Calculated properties

| compound | symmetry | case | method | result |
|---|---|---|---|---|
| Ta₂Co₄Si₃Ge | Amm2 | - | PBEsol | average volume per atom 12.7 Å³ per atom |
| PdRbCsSe₂ | C2/m | C2/m ordering, 43% unlike pairs | PBEsol | E_form -0.90 eV atom⁻¹ |
| Hg₃CdTe₄ | Pmn2₁ | -0.75% equibiaxial strain in (001) | PET-OMAD-S (machine-learned potential) | elastic strain energy 0.828 meV/atom; avg. in-plane stress (+ = tension) -0.514 GPa |
| B₂F₃I₃ | P6̄ | under an applied pressure of 1 GPa | HSE06+D3 | crystallographic density Dx 3.528 g/cm³; mean NN distance 1.710 Å; mean first-shell distance at the F site 1.314 Å |